Calculated properties

HfSc₅Rh₄In₆ intermetallic [Amm2, orthorhombic]
functional: r2SCAN meta-GGA
Sc–neighbour distance averaged over the 12 closest atoms: 3.041 angstrom